Relaxed structures from a DFT study of Ni on Si's site at the Si core of the basal 90° Shockley partial in SiC (P63mc)

They can include metastable forms and reference structures, such as a clean host or a free molecule. Learned potentials proposed many of the starting structures, and made any amorphous part.

The defect in the dipole's cell (C448NiSi447, charge +1, net moment 1 μB), relaxed in r2SCAN:
896
Lattice="19.5304 -20.1947 -1.4829 17.7455 20.1947 1.5496 0 0 12.3107" pbc="T T T"
C 7.009 -2.979 -0.084
Si 5.33 -2.253 -0.102
C 19.095 -17.969 -0.027
Si 20.897 -17.346 -0.03
C 20.98 -15.452 -0.007
C 15.687 -15.421 -0.002
Si 17.463 -14.798 -0.001
Si 22.774 -14.829 -0.002
C 17.498 -12.906 0.018
C 22.813 -12.923 0.023
Si 15.736 -12.274 0.019
Si 21.041 -12.287 0.022
Si 26.388 -12.318 0.045
C 10.429 -10.415 0.027
C 15.735 -10.396 0.036
C 21.051 -10.391 0.04
Si 13.963 -9.777 0.036
Si 19.272 -9.76 0.041
Si 24.618 -9.752 0.047
C 8.648 -7.951 0.006
Si 10.42 -7.355 0.039
C 31.801 -5.306 0.03
Si 6.933 -4.852 -0.032
Si 28.179 -4.596 0.041
C 33.712 -2.801 0.001
C 28.165 -2.618 0.02
Si 31.941 -2.139 -0.009
C 26.398 -10.399 0.05
C 13.941 -7.899 0.052
C 19.251 -7.863 0.059
C 24.614 -7.834 0.06
C 29.97 -7.826 0.051
Si 15.696 -7.257 0.06
Si 21.022 -7.232 0.062
Si 26.397 -7.187 0.061
C 10.412 -5.507 0.062
C 15.646 -5.374 0.083
C 20.971 -5.339 0.08
C 26.382 -5.262 0.072
Si 12.139 -4.817 0.084
Si 17.393 -4.727 0.086
Si 22.739 -4.697 0.084
C 12.084 -2.933 0.13
C 17.281 -2.835 0.107
C 22.631 -2.8 0.108
Si 15.484 -2.219 0.12
Si 20.8 -2.19 0.106
Si 26.253 -2.106 0.103
C 15.262 -0.333 0.147
C 20.597 -0.305 0.123
Si 18.781 0.323 0.119
Si 24.085 0.387 0.139
Si 10.32 -2.407 0.156
C 25.97 -0.217 0.202
Si 13.431 0.279 0.195
C 9.898 -0.574 0.453
C 8.308 -0.558 1.101
C 4.432 -2.875 1.449
Si 7.888 -2.391 1.442
C 2.925 -0.318 1.416
Si 4.755 0.292 1.367
C 4.935 2.183 1.432
Si 6.777 2.766 1.439
Si 18.245 -17.33 1.517
C 23.655 -15.472 1.533
C 18.326 -15.44 1.534
Si 14.836 -14.77 1.541
Si 20.11 -14.811 1.536
Si 7.766 -7.349 1.539
C 7.778 -5.494 1.522
C 30.984 -2.746 1.545
Si 2.708 -2.213 1.454
Si 34.658 -2.182 1.533
Si 29.19 -2.06 1.539
C 34.859 -0.288 1.5
C 29.599 -0.186 1.479
Si 36.673 0.335 1.508
Si 31.402 0.417 1.469
C 31.585 2.287 1.531
Si 33.362 2.89 1.53
C 6.819 4.675 1.494
Si 10.429 10.435 1.543
C 15.797 12.312 1.532
C 21.099 12.284 1.535
Si 17.582 12.933 1.529
Si 22.87 12.888 1.535
Si 12.237 12.977 1.529
C 17.639 14.827 1.509
C 22.906 14.764 1.512
Si 14.089 15.491 1.507
Si 19.431 15.453 1.503
C 19.546 17.351 1.473
Si 17.802 17.997 1.476
C 14.857 -12.891 1.557
C 20.15 -12.913 1.557
C 25.487 -12.947 1.577
Si 13.092 -12.267 1.558
Si 18.383 -12.281 1.559
Si 23.711 -12.298 1.567
C 13.088 -10.403 1.571
C 18.388 -10.393 1.577
C 23.724 -10.391 1.582
Si 11.313 -9.804 1.569
Si 16.613 -9.763 1.578
Si 21.942 -9.756 1.582
Si 27.29 -9.753 1.592
C 11.302 -7.944 1.578
C 16.588 -7.874 1.596
C 21.929 -7.851 1.598
C 27.295 -7.822 1.597
Si 13.054 -7.296 1.593
Si 18.352 -7.243 1.601
Si 23.707 -7.213 1.602
Si 29.079 -7.18 1.59
C 13.019 -5.423 1.619
C 18.297 -5.354 1.62
C 23.669 -5.31 1.617
C 29.09 -5.242 1.581
Si 9.541 -4.916 1.602
Si 14.753 -4.751 1.626
Si 20.055 -4.715 1.623
Si 25.449 -4.652 1.619
Si 30.917 -4.659 1.57
C 19.941 -2.821 1.642
C 25.371 -2.742 1.644
Si 18.13 -2.202 1.646
Si 23.506 -2.165 1.646
C 10.512 2.085 1.648
C 15.945 2.202 1.645
C 21.267 2.228 1.631
C 26.449 2.383 1.632
Si 12.306 2.768 1.645
Si 17.707 2.838 1.632
Si 23 2.881 1.629
Si 28.181 3.015 1.553
C 12.239 4.672 1.602
C 17.619 4.726 1.605
C 22.93 4.76 1.601
C 28.183 4.864 1.56
Si 8.627 5.285 1.561
Si 14.022 5.331 1.6
Si 19.382 5.366 1.6
Si 24.671 5.43 1.591
Si 29.95 5.454 1.554
C 8.636 7.217 1.554
C 13.993 7.239 1.577
C 19.341 7.258 1.58
C 24.648 7.297 1.576
C 29.954 7.32 1.568
Si 12.204 7.863 1.569
Si 17.559 7.88 1.576
Si 22.871 7.895 1.576
Si 28.181 7.924 1.568
C 12.206 9.778 1.55
C 17.55 9.772 1.556
C 22.858 9.766 1.562
Si 15.775 10.409 1.551
Si 21.089 10.398 1.555
Si 26.397 10.382 1.567
C 9.556 -3.087 1.667
C 14.654 -2.859 1.657
Si 12.868 -2.26 1.679
C 17.932 -0.317 1.659
C 23.287 -0.278 1.677
Si 16.113 0.309 1.675
Si 21.449 0.341 1.656
C 12.581 -0.377 1.761
Si 26.668 0.56 1.764
Si 10.706 0.186 1.891
Si 7.49 0.206 2.748
C 5.615 -0.36 2.878
Si 20.899 -17.345 3.049
Si 6.933 -4.851 3.046
C 7.008 -2.979 2.994
Si 5.329 -2.253 2.976
C 32.231 -0.258 3.009
Si 2.067 0.321 2.964
Si 34.035 0.354 3.041
Si 28.94 0.579 2.968
C 7.684 2.104 2.968
C 2.236 2.213 2.987
Si 4.053 2.825 2.979
Si 5.929 5.33 3.035
C 14.968 14.845 3.048
C 20.285 14.808 3.046
Si 22.067 15.423 3.042
Si 16.773 15.467 3.044
C 16.883 17.366 3.019
C 19.1 -17.969 3.053
C 20.982 -15.451 3.071
C 15.69 -15.421 3.075
Si 17.465 -14.798 3.077
Si 22.775 -14.828 3.076
C 17.499 -12.906 3.095
C 22.813 -12.922 3.101
Si 15.737 -12.272 3.098
Si 21.041 -12.287 3.1
Si 26.388 -12.318 3.123
C 10.428 -10.413 3.105
C 15.736 -10.394 3.114
C 21.051 -10.391 3.117
C 26.398 -10.399 3.128
Si 13.963 -9.776 3.114
Si 19.272 -9.759 3.119
Si 24.618 -9.752 3.125
C 8.647 -7.95 3.084
C 13.941 -7.898 3.13
C 19.251 -7.863 3.136
C 24.615 -7.833 3.138
C 29.972 -7.828 3.13
Si 10.42 -7.355 3.117
Si 15.696 -7.257 3.138
Si 21.023 -7.232 3.14
Si 26.398 -7.185 3.139
C 10.412 -5.507 3.14
C 26.384 -5.26 3.149
C 31.808 -5.314 3.108
Si 28.181 -4.591 3.119
C 33.728 -2.809 3.08
C 28.174 -2.615 3.097
Si 31.964 -2.147 3.071
C 34.203 2.242 3.065
C 29.009 2.407 3.093
Si 9.545 2.691 3.139
Si 30.78 2.96 3.077
C 9.528 4.625 3.118
C 14.939 4.71 3.145
C 20.282 4.737 3.142
C 25.553 4.829 3.132
C 30.812 4.823 3.09
Si 11.321 5.295 3.131
Si 16.712 5.354 3.14
Si 22.034 5.383 3.137
Si 27.304 5.473 3.103
C 11.311 7.219 3.109
C 16.673 7.252 3.118
C 21.999 7.267 3.118
C 27.297 7.329 3.106
Si 9.53 7.862 3.094
Si 14.885 7.873 3.113
Si 20.221 7.885 3.115
Si 25.521 7.916 3.112
C 9.536 9.787 3.082
C 14.881 9.774 3.093
C 20.208 9.768 3.097
C 25.511 9.774 3.106
Si 13.104 10.417 3.086
Si 18.438 10.405 3.092
Si 23.737 10.388 3.098
C 13.123 12.332 3.07
C 18.455 12.301 3.071
C 23.738 12.26 3.08
Si 14.917 12.947 3.067
Si 20.232 12.919 3.069
C 15.646 -5.374 3.161
C 20.971 -5.338 3.157
Si 12.139 -4.817 3.162
Si 17.393 -4.727 3.163
Si 22.74 -4.695 3.16
C 12.084 -2.933 3.208
C 17.281 -2.834 3.184
C 22.633 -2.798 3.179
Si 10.32 -2.407 3.234
Si 15.484 -2.219 3.197
Si 20.802 -2.19 3.18
Si 26.258 -2.093 3.189
C 15.262 -0.333 3.224
C 20.604 -0.304 3.19
Si 18.784 0.324 3.191
Si 24.097 0.384 3.23
C 13.25 2.171 3.196
C 18.616 2.215 3.172
C 23.883 2.262 3.174
Si 15.024 2.818 3.179
Si 20.366 2.852 3.166
Si 25.581 2.973 3.173
C 25.961 -0.213 3.309
Si 13.431 0.279 3.272
C 9.897 -0.574 3.53
C 8.308 -0.558 4.178
Si 4.754 0.292 4.446
C 4.432 -2.875 4.527
Si 7.888 -2.391 4.519
Si 2.707 -2.213 4.532
C 2.922 -0.318 4.495
C 29.647 -0.203 4.478
C 4.934 2.183 4.51
Si 6.776 2.766 4.517
C 19.547 17.35 4.55
C 17.996 19.893 4.529
Si 18.245 -17.331 4.595
C 23.655 -15.472 4.611
C 18.327 -15.44 4.612
Si 14.835 -14.771 4.617
Si 20.11 -14.812 4.614
C 14.857 -12.891 4.634
C 20.15 -12.913 4.635
Si 13.093 -12.266 4.636
Si 18.383 -12.281 4.637
Si 23.711 -12.298 4.645
C 13.088 -10.402 4.65
Si 11.313 -9.804 4.647
Si 7.766 -7.348 4.617
C 7.778 -5.494 4.599
Si 30.924 -4.665 4.647
C 30.998 -2.761 4.621
Si 34.665 -2.185 4.614
Si 29.213 -2.065 4.605
C 34.874 -0.29 4.584
Si 36.679 0.335 4.589
Si 31.438 0.391 4.55
C 31.591 2.279 4.602
Si 33.367 2.888 4.608
Si 28.166 3.04 4.64
C 6.819 4.675 4.572
C 28.18 4.879 4.635
Si 8.627 5.285 4.638
Si 29.95 5.461 4.633
C 8.636 7.217 4.632
C 29.955 7.326 4.645
Si 12.205 7.863 4.646
Si 28.181 7.928 4.647
C 12.207 9.778 4.628
C 17.55 9.772 4.634
C 22.856 9.767 4.639
Si 10.429 10.434 4.621
Si 15.776 10.408 4.628
Si 21.088 10.398 4.633
Si 26.397 10.383 4.644
C 15.797 12.312 4.609
C 21.098 12.284 4.612
Si 17.582 12.933 4.606
Si 22.87 12.889 4.613
Si 12.24 12.973 4.607
C 17.639 14.826 4.586
C 22.906 14.765 4.59
Si 14.096 15.486 4.586
Si 19.431 15.453 4.58
Si 17.804 17.996 4.553
C 25.487 -12.947 4.654
C 18.388 -10.393 4.654
C 23.724 -10.391 4.66
Si 16.613 -9.763 4.656
Si 21.942 -9.756 4.66
Si 27.291 -9.752 4.67
C 11.302 -7.944 4.656
C 16.588 -7.874 4.674
C 21.928 -7.851 4.676
C 27.295 -7.822 4.675
Si 13.054 -7.296 4.671
Si 18.352 -7.242 4.678
Si 23.706 -7.213 4.679
Si 29.079 -7.179 4.668
C 13.02 -5.423 4.697
C 18.297 -5.354 4.698
C 23.667 -5.31 4.694
C 29.092 -5.241 4.658
Si 9.541 -4.916 4.68
Si 14.753 -4.751 4.704
Si 20.055 -4.714 4.7
Si 25.446 -4.65 4.695
C 9.556 -3.087 4.744
C 14.654 -2.858 4.734
C 19.942 -2.82 4.717
C 25.362 -2.744 4.718
Si 18.131 -2.202 4.722
Si 23.499 -2.162 4.721
C 17.935 -0.316 4.733
Si 21.44 0.341 4.73
C 10.512 2.085 4.726
C 15.945 2.202 4.721
C 21.259 2.229 4.708
C 26.436 2.394 4.713
Si 12.307 2.768 4.723
Si 17.707 2.837 4.709
Si 22.992 2.88 4.709
C 12.239 4.672 4.68
C 17.62 4.726 4.682
C 22.927 4.761 4.679
Si 14.023 5.331 4.678
Si 19.383 5.366 4.678
Si 24.665 5.436 4.669
C 13.993 7.239 4.654
C 19.342 7.258 4.657
C 24.645 7.303 4.654
Si 17.56 7.88 4.653
Si 22.87 7.897 4.654
Si 12.869 -2.26 4.757
C 12.581 -0.377 4.838
C 23.26 -0.279 4.751
Si 16.114 0.309 4.752
Si 26.652 0.555 4.943
Si 10.707 0.186 4.969
Si 7.49 0.206 5.826
Si 28.836 0.559 5.941
C 5.615 -0.36 5.956
Si 2.065 0.321 6.045
C 7.684 2.104 6.046
C 19.095 -17.969 6.133
Si 20.897 -17.346 6.128
C 20.98 -15.452 6.15
Si 6.933 -4.851 6.123
C 7.008 -2.979 6.072
Si 5.329 -2.253 6.054
C 32.245 -0.265 6.094
Si 34.039 0.351 6.123
C 2.235 2.213 6.066
C 34.205 2.241 6.143
C 29.013 2.403 6.145
Si 4.053 2.825 6.058
Si 30.772 2.953 6.146
Si 5.929 5.33 6.112
C 13.124 12.329 6.149
C 18.455 12.301 6.149
Si 14.918 12.944 6.145
Si 20.232 12.92 6.147
C 14.971 14.842 6.127
C 20.285 14.809 6.124
Si 22.067 15.423 6.12
Si 16.775 15.466 6.122
C 16.888 17.364 6.099
C 15.687 -15.423 6.151
Si 17.462 -14.8 6.154
Si 22.774 -14.829 6.154
C 17.498 -12.907 6.173
C 22.813 -12.923 6.178
Si 15.737 -12.273 6.175
Si 21.04 -12.287 6.178
Si 26.388 -12.318 6.2
C 10.428 -10.415 6.184
C 15.736 -10.395 6.192
C 21.051 -10.392 6.195
C 26.398 -10.399 6.205
Si 13.963 -9.776 6.193
Si 19.272 -9.76 6.197
Si 24.618 -9.752 6.202
C 8.647 -7.951 6.162
C 13.941 -7.899 6.209
C 19.25 -7.863 6.214
C 24.614 -7.833 6.215
C 29.972 -7.829 6.207
Si 10.42 -7.355 6.195
Si 15.697 -7.257 6.216
Si 21.022 -7.232 6.217
Si 26.397 -7.184 6.216
C 10.412 -5.507 6.218
C 15.646 -5.374 6.238
C 20.97 -5.338 6.235
C 26.382 -5.26 6.226
C 31.809 -5.318 6.188
Si 12.139 -4.817 6.239
Si 17.394 -4.727 6.241
Si 22.738 -4.695 6.238
Si 28.177 -4.586 6.193
C 33.731 -2.812 6.158
C 28.166 -2.608 6.162
Si 31.967 -2.154 6.15
Si 9.545 2.691 6.216
Si 20.362 2.852 6.245
Si 25.564 2.982 6.241
C 9.528 4.625 6.195
C 14.939 4.71 6.222
C 20.281 4.737 6.22
C 25.546 4.838 6.209
C 30.814 4.822 6.163
Si 11.322 5.295 6.209
Si 16.713 5.353 6.217
Si 22.033 5.384 6.216
Si 27.299 5.478 6.18
C 11.311 7.219 6.187
C 16.673 7.252 6.195
C 21.999 7.268 6.196
C 27.295 7.333 6.185
Si 9.53 7.862 6.172
Si 14.886 7.872 6.19
Si 20.221 7.885 6.193
Si 25.52 7.918 6.191
C 9.536 9.786 6.16
C 14.882 9.773 6.171
C 20.207 9.768 6.175
C 25.51 9.775 6.184
Si 13.104 10.415 6.164
Si 18.437 10.405 6.169
Si 23.737 10.389 6.176
C 23.738 12.26 6.157
C 12.084 -2.933 6.286
C 17.283 -2.834 6.261
C 22.628 -2.798 6.256
Si 10.32 -2.407 6.312
Si 15.485 -2.218 6.274
Si 20.799 -2.188 6.257
Si 26.227 -2.084 6.266
C 15.264 -0.333 6.301
C 20.597 -0.303 6.269
Si 13.432 0.279 6.35
Si 18.781 0.324 6.269
Si 24.051 0.371 6.317
C 13.25 2.171 6.274
C 18.613 2.215 6.251
C 23.869 2.26 6.252
Si 15.024 2.818 6.256
C 25.835 -0.227 6.404
C 9.898 -0.574 6.608
C 8.309 -0.558 7.256
C 29.626 -0.207 7.472
Si 4.755 0.292 7.524
C 4.432 -2.875 7.605
Si 7.888 -2.391 7.597
Si 2.708 -2.213 7.61
C 2.924 -0.318 7.574
Si 31.404 0.387 7.609
C 4.935 2.183 7.588
Si 6.777 2.766 7.594
C 6.819 4.675 7.65
C 19.547 17.351 7.629
Si 17.803 17.996 7.633
C 17.993 19.893 7.613
Si 18.236 -17.333 7.674
C 23.654 -15.473 7.689
C 18.323 -15.442 7.691
Si 14.832 -14.774 7.692
Si 20.107 -14.813 7.692
C 14.856 -12.893 7.711
C 20.149 -12.914 7.713
C 25.487 -12.948 7.732
Si 13.092 -12.27 7.714
Si 18.382 -12.282 7.715
Si 23.711 -12.298 7.723
C 13.087 -10.405 7.728
C 18.388 -10.394 7.732
C 23.724 -10.392 7.737
Si 11.313 -9.805 7.725
Si 16.613 -9.764 7.734
Si 21.941 -9.757 7.738
Si 27.29 -9.753 7.747
C 11.302 -7.944 7.734
Si 7.766 -7.349 7.694
Si 13.054 -7.296 7.749
Si 29.077 -7.178 7.744
C 7.778 -5.494 7.677
C 29.089 -5.242 7.732
Si 30.919 -4.664 7.723
C 30.989 -2.762 7.696
Si 34.657 -2.184 7.695
Si 29.203 -2.061 7.664
C 34.855 -0.289 7.676
Si 36.67 0.335 7.674
C 31.585 2.275 7.672
Si 33.359 2.885 7.682
Si 28.163 3.034 7.691
C 28.179 4.875 7.706
Si 8.627 5.285 7.716
Si 24.665 5.436 7.748
Si 29.949 5.458 7.705
C 8.636 7.217 7.71
C 13.993 7.239 7.732
C 19.342 7.258 7.735
C 24.645 7.303 7.734
C 29.955 7.323 7.721
Si 12.205 7.863 7.724
Si 17.56 7.88 7.731
Si 22.87 7.897 7.733
Si 28.181 7.924 7.726
C 12.207 9.778 7.706
C 17.55 9.772 7.712
C 22.856 9.767 7.717
Si 10.429 10.434 7.699
Si 15.776 10.408 7.707
Si 21.088 10.398 7.711
Si 26.397 10.382 7.723
C 15.797 12.311 7.688
C 21.098 12.284 7.69
Si 17.582 12.933 7.685
Si 22.87 12.888 7.691
Si 12.24 12.972 7.686
C 17.639 14.826 7.665
C 22.906 14.764 7.668
Si 14.096 15.484 7.664
Si 19.431 15.453 7.659
C 16.588 -7.874 7.752
C 21.927 -7.852 7.753
C 27.294 -7.823 7.752
Si 18.352 -7.242 7.756
Si 23.704 -7.215 7.756
C 13.02 -5.423 7.774
C 18.297 -5.354 7.775
C 23.664 -5.313 7.772
Si 9.541 -4.916 7.758
Si 14.753 -4.751 7.782
Si 20.055 -4.714 7.778
Si 25.442 -4.655 7.772
C 9.556 -3.087 7.822
C 14.655 -2.858 7.812
C 19.942 -2.819 7.796
C 25.348 -2.753 7.797
Si 12.869 -2.26 7.834
Si 18.13 -2.201 7.801
Si 23.487 -2.162 7.801
C 17.933 -0.315 7.812
C 23.225 -0.281 7.843
Si 16.114 0.309 7.83
Si 21.424 0.339 7.817
C 10.512 2.085 7.803
C 15.945 2.202 7.8
C 21.254 2.229 7.789
C 26.426 2.399 7.772
Si 12.307 2.768 7.8
Si 17.706 2.837 7.787
Si 22.987 2.88 7.785
C 12.239 4.672 7.757
C 17.619 4.726 7.761
C 22.925 4.762 7.759
Si 14.023 5.331 7.755
Si 19.382 5.366 7.756
C 12.582 -0.377 7.916
Si 10.707 0.186 8.047
Si 26.614 0.551 7.963
Si 7.491 0.206 8.903
Si 28.799 0.551 8.92
C 5.616 -0.36 9.034
C 7.009 -2.979 9.149
Si 5.33 -2.253 9.131
Si 2.066 0.321 9.122
C 7.685 2.104 9.123
C 2.235 2.212 9.144
Si 4.053 2.825 9.135
C 19.093 -17.97 9.209
Si 20.896 -17.346 9.204
C 20.979 -15.452 9.227
C 15.681 -15.425 9.23
Si 17.459 -14.801 9.232
Si 22.774 -14.829 9.231
C 8.648 -7.952 9.239
Si 6.933 -4.852 9.201
C 33.714 -2.803 9.238
C 28.147 -2.622 9.228
Si 31.941 -2.145 9.23
C 32.169 -0.254 9.192
Si 33.999 0.354 9.212
C 34.19 2.241 9.223
C 29.006 2.387 9.197
Si 30.761 2.948 9.21
C 30.81 4.817 9.237
Si 5.929 5.33 9.19
Si 9.53 7.862 9.249
C 9.536 9.786 9.238
C 14.882 9.773 9.249
Si 13.104 10.416 9.243
Si 18.437 10.405 9.247
C 13.123 12.33 9.229
C 18.455 12.301 9.227
C 23.739 12.259 9.235
Si 14.917 12.946 9.225
Si 20.232 12.92 9.225
C 14.969 14.844 9.208
C 20.285 14.809 9.203
Si 22.067 15.423 9.198
Si 16.773 15.467 9.201
C 16.884 17.366 9.179
C 17.497 -12.908 9.251
C 22.813 -12.923 9.256
Si 15.735 -12.275 9.253
Si 21.04 -12.288 9.255
Si 26.388 -12.318 9.278
C 10.429 -10.417 9.261
C 15.735 -10.397 9.27
C 21.051 -10.392 9.273
C 26.398 -10.4 9.283
Si 13.963 -9.777 9.27
Si 19.272 -9.76 9.274
Si 24.617 -9.753 9.28
C 13.941 -7.899 9.286
C 19.25 -7.863 9.292
C 24.613 -7.835 9.293
C 29.97 -7.827 9.285
Si 10.42 -7.355 9.272
Si 15.696 -7.257 9.293
Si 21.022 -7.233 9.295
Si 26.395 -7.187 9.293
C 10.412 -5.507 9.295
C 15.646 -5.374 9.316
C 20.969 -5.339 9.313
C 26.377 -5.265 9.303
C 31.803 -5.311 9.268
Si 12.139 -4.817 9.317
Si 17.394 -4.727 9.319
Si 22.738 -4.697 9.317
Si 28.169 -4.592 9.265
C 17.282 -2.834 9.339
C 22.627 -2.8 9.34
Si 20.797 -2.188 9.339
Si 26.223 -2.096 9.332
C 18.613 2.215 9.331
C 23.873 2.261 9.328
Si 9.546 2.691 9.294
Si 15.024 2.818 9.335
Si 20.362 2.852 9.324
Si 25.572 2.976 9.304
C 9.528 4.625 9.273
C 14.939 4.71 9.3
C 20.281 4.737 9.3
C 25.55 4.831 9.289
Si 11.322 5.295 9.287
Si 16.712 5.353 9.295
Si 22.033 5.384 9.294
Si 27.307 5.46 9.26
C 11.311 7.219 9.265
C 16.673 7.252 9.273
C 21.998 7.268 9.275
C 27.299 7.32 9.265
Si 14.885 7.873 9.268
Si 20.22 7.885 9.271
Si 25.523 7.913 9.27
C 20.207 9.768 9.253
C 25.512 9.772 9.262
Si 23.738 10.387 9.254
C 12.085 -2.933 9.363
Si 10.32 -2.407 9.389
Si 15.485 -2.218 9.352
C 15.263 -0.333 9.379
C 20.589 -0.304 9.356
Si 13.432 0.279 9.428
Si 18.778 0.323 9.352
Si 24.044 0.374 9.388
C 13.25 2.171 9.352
C 25.844 -0.229 9.461
C 9.898 -0.574 9.685
C 8.309 -0.558 10.334
C 29.423 -0.185 10.518
Si 4.756 0.292 10.601
Si 18.237 -17.332 10.749
C 4.432 -2.875 10.682
Si 7.889 -2.391 10.675
Si 2.708 -2.213 10.687
Si 29.145 -2.061 10.742
C 2.925 -0.318 10.65
C 34.853 -0.288 10.744
Si 36.668 0.335 10.746
Si 31.304 0.42 10.715
C 4.935 2.183 10.665
Si 6.777 2.766 10.672
C 6.819 4.675 10.727
C 17.639 14.827 10.743
C 22.906 14.764 10.745
Si 14.09 15.489 10.742
Si 19.431 15.453 10.737
C 19.546 17.351 10.707
Si 17.802 17.997 10.711
C 17.994 19.892 10.69
C 23.654 -15.473 10.766
C 18.323 -15.441 10.767
Si 14.83 -14.778 10.773
Si 20.108 -14.812 10.769
C 14.854 -12.896 10.789
C 20.149 -12.914 10.79
C 25.487 -12.948 10.81
Si 13.091 -12.271 10.791
Si 18.382 -12.282 10.792
Si 23.711 -12.298 10.8
C 13.087 -10.406 10.804
C 18.388 -10.394 10.81
C 23.724 -10.392 10.815
Si 11.313 -9.805 10.802
Si 16.613 -9.764 10.811
Si 21.941 -9.757 10.815
Si 27.29 -9.753 10.825
C 11.302 -7.944 10.811
C 16.588 -7.874 10.829
C 21.927 -7.852 10.831
C 27.293 -7.823 10.83
Si 7.766 -7.349 10.772
Si 13.054 -7.296 10.826
Si 18.352 -7.243 10.834
Si 23.705 -7.215 10.834
Si 29.076 -7.178 10.821
C 7.778 -5.494 10.755
C 29.084 -5.24 10.81
Si 9.541 -4.916 10.835
Si 30.908 -4.652 10.8
C 30.959 -2.734 10.775
Si 34.654 -2.182 10.769
C 31.56 2.286 10.755
C 26.446 2.373 10.84
Si 33.345 2.885 10.761
Si 28.189 2.971 10.776
C 12.239 4.672 10.835
C 17.619 4.726 10.839
C 22.928 4.761 10.837
C 28.187 4.838 10.791
Si 8.627 5.285 10.794
Si 14.023 5.331 10.833
Si 19.382 5.366 10.834
Si 24.669 5.432 10.826
Si 29.949 5.444 10.784
C 8.636 7.217 10.787
C 13.993 7.239 10.81
C 19.342 7.258 10.813
C 24.646 7.299 10.812
C 29.954 7.314 10.8
Si 12.205 7.863 10.802
Si 17.559 7.88 10.809
Si 22.871 7.895 10.81
Si 28.182 7.922 10.803
C 12.206 9.778 10.784
C 17.55 9.772 10.79
C 22.857 9.766 10.795
Si 10.429 10.435 10.776
Si 15.775 10.408 10.785
Si 21.089 10.398 10.788
Si 26.398 10.381 10.8
C 15.797 12.312 10.766
C 21.099 12.284 10.768
Si 17.582 12.933 10.763
Si 22.87 12.888 10.769
Si 12.238 12.975 10.765
C 13.02 -5.423 10.852
C 18.297 -5.354 10.853
C 23.666 -5.313 10.851
Si 14.753 -4.751 10.859
Si 20.055 -4.715 10.856
Si 25.445 -4.656 10.851
C 9.557 -3.087 10.899
C 14.654 -2.858 10.89
C 19.941 -2.821 10.876
C 25.359 -2.75 10.879
Si 12.869 -2.26 10.912
Si 18.13 -2.202 10.88
Si 23.494 -2.164 10.882
C 17.932 -0.316 10.894
C 23.244 -0.281 10.924
Si 16.113 0.309 10.909
Si 21.43 0.339 10.897
C 10.512 2.085 10.881
C 15.945 2.202 10.878
C 21.261 2.229 10.868
Si 12.307 2.768 10.878
Si 17.706 2.837 10.866
Si 22.994 2.882 10.861
C 12.581 -0.377 10.994
Si 26.635 0.546 10.963
Si 10.707 0.186 11.124
Si 7.491 0.206 11.981
C 5.617 -0.36 12.111
C 32.176 -0.25 12.24
Si 2.066 0.321 12.197
Ni 28.76 0.426 12.177
C 7.685 2.104 12.201
C 2.235 2.212 12.22
Si 4.053 2.825 12.212
Si 34.005 0.356 12.272
C 34.19 2.242 12.296
C 28.997 2.365 12.331
Si 30.752 2.932 12.308
C 30.804 4.81 12.323
Si 5.929 5.33 12.268
Si 27.312 5.459 12.332
C 11.311 7.219 12.342
C 27.299 7.319 12.339
Si 9.53 7.862 12.327
Si 14.885 7.873 12.346
Si 20.221 7.885 12.349
Si 25.524 7.912 12.346
C 9.536 9.786 12.315
C 14.881 9.774 12.326
C 20.208 9.768 12.33
C 25.513 9.771 12.34
Si 13.104 10.417 12.32
Si 18.438 10.405 12.325
Si 23.738 10.386 12.331
C 13.123 12.332 12.305
C 18.456 12.301 12.305
C 23.739 12.259 12.313
Si 14.917 12.947 12.301
Si 20.233 12.919 12.302
C 14.967 14.847 12.284
C 20.286 14.808 12.28
Si 22.067 15.423 12.275
Si 16.772 15.468 12.278
C 16.881 17.367 12.255
C 13.25 2.171 12.43
C 18.616 2.215 12.408
C 23.89 2.264 12.403
Si 9.546 2.691 12.372
Si 15.023 2.818 12.412
Si 20.365 2.852 12.401
Si 25.593 2.968 12.389
C 9.528 4.625 12.351
C 14.939 4.71 12.378
C 20.282 4.737 12.377
C 25.558 4.823 12.363
Si 11.321 5.295 12.364
Si 16.712 5.354 12.373
Si 22.034 5.384 12.371
C 16.673 7.252 12.351
C 21.999 7.267 12.352
C 17.995 19.892 13.763
